Within DFT-LDA, a 2D sheet of HfTe2 (hafnium ditelluride) is found to have a vacuum work function of 4.98 eV.

GeSi2N4 (space group Pm) (under biaxial strain of +2% in the (001) plane) was studied in DFT (PBE), where its length of lattice vector a equals 7.966 Å, its length of lattice vector b equals 3.055 Å, its c-axis length equals 7.795 Å, its density equals 3.755 g/cm3, its average nearest-neighbour interatomic distance equals 1.773 Å and its d_min(Ge–first shell) equals 1.849 Å.

Within DFT (PBE), SiO2 (space group P41212) (at 5 GPa) is found to have a density of 2.691 g/cm3, an average nearest-neighbour interatomic distance of 1.623 Å and a minimum Si–neighbor distance d_min of 1.623 Å. In the lab, SiO2 (cristobalite, P41212) at ambient pressure shows a density of 2.26 g/cm³ (X-ray density, phase in fly ash sintered at 1200 C, X-ray diffraction).

Within rev-vdW-DF2, SnGeS2 (space group Cc) is found to have an effective mass of electrons of 0.25 mₑ.